formula & case & theory & remark & segregation energy from the same sort of site in bulk TiSi2 (negative if bound) at the most stable site [eV] \\
\hline
Ru occupying Si sites at the (101) twin plane in C54 TiSi2 & solute coverage 1.24 nm⁻², axes a < b < c & r2SCAN meta-GGA & not checked against measurements & -1.10 \\